Simulation summary

Formula & Symmetry & Functional & Remark & Energy of mixing from AgCu3Ni2Sn2 and InCu3Ni2Sn2 in the R-3m structure [meV/atom] \\
\hline
InAgCu$_{6}$Ni$_{4}$Sn$_{4}$ & C2/m, No. 12 & OFR2 & doubtful: it includes the strain energy of another functional's geometry & 15.73 \\